At the BEEF-vdW level, MnMg3O4 (space group I4/mmm, tetragonal) (remark: not the ground state; doubtful: it includes the strain energy of another functional's geometry) shows an energy of formation of -2.43 eV/atom. According to HSE06, Be3HgS4 (space group P-43m) has an energy of formation of -0.85 eV/atom. At the HSE06 level, AlTi3N (space group Cmcm, orthorhombic) shows an energy of formation of -1.08 eV/atom. According to MACE-MPA-0 (machine-learned potential), In2TaTi3 (space group P-3m1, trigonal) has an energy of formation of -0.12 eV/atom. According to BEEF-vdW, GaAlAsSb (space group Pmc21) (remark: doubtful: it includes the strain energy of another functional's geometry) has an energy of formation of -0.24 eV/atom. According to HSE06, Cu4BaAs2 (space group R-3m, rhombohedral) (remark: doubtful: it includes the strain energy of another functional's geometry) has an energy of formation of -0.45 eV/atom. According to PBEsol, CuNiYSi2 (space group I-4m2, tetragonal) has an energy of formation of -0.79 eV/atom. At the HSE06 level, ordered Zr0.5Ti0.5Pd (space group P4/mmm, tetragonal) (remark: doubtful: it includes the strain energy of another functional's geometry) shows an energy of formation of -0.64 eV/atom.